Computed values

At the r²SCAN level, monoclinic CuGeSbO<sub>5</sub> in C2/c shows a band gap pressure coefficient of 13.2 meV/GPa, a calculated volume deformation potential of the band gap a<sub>V</sub> of -1.55 eV, a calculated a<sub>V</sub> (lowest direct gap) of -2.57 eV and a bulk modulus (K) of 118 GPa.

According to r²SCAN + SOC, tetragonal CsMg<sub>4</sub>P<sub>3</sub> in P4/mmm has a valence-band spin splitting of 0.00 meV, a coefficient α of the SOC-induced valence-band spin splitting of 0.00 eV Å, a conduction band spin-splitting energy of 0.00 meV and a conduction-band spin-splitting coefficient α of 0.00 eV Å.

At the r²SCAN level, triclinic Gd<sub>2</sub>Mo<sub>4</sub>O<sub>15</sub> in P-1 shows a compression modulus of 63 GPa.

At the r²SCAN level, monoclinic Ba<sub>4</sub>Au<sub>5</sub>Ge<sub>3</sub> in Cm shows a bare plasma frequency ω<sub>pl</sub> of 1.83 eV, a square root of the mean-square Fermi velocity of 3.46 ×10⁵ m/s, a resistivity–mean free path product (ρλ) of 55.0 ×10⁻¹⁶ Ω m², a smallest principal plasma frequency of 0.88 eV, a maximum plasma energy ħω_p of 2.49 eV and a ρ<sub>0λ</sub> along the best axis of 31.3 ×10⁻¹⁶ Ω m².